| formula | space group | functional | result |
|---|---|---|---|
| K4(O2)Cl2 | I4/mmm | HSE06 | calculated bandgap energy 3.10 eV |
| Ni<sub>4</sub>Be<sub>2</sub>GeSi | P4/mmm, no. 123 | r2SCAN | crystal density 7.23 g/cm³; formation energy with respect to competing phases 42 meV per atom; cohesive energy E<sub>c</sub> 4.74 eV/atom; electronic density of states at the Fermi level N(E<sub>F</sub>) 0.42 per eV per atom |